Calculated properties

Cu-doped Σ3(110) twist grain boundary in bcc molybdenum, one solute atom per 0.84 nm²; r²SCAN (remark: this method missed its lab check); segregation energy from a substitutional site in bulk Mo (negative if bound) (most stable site): -0.29 eV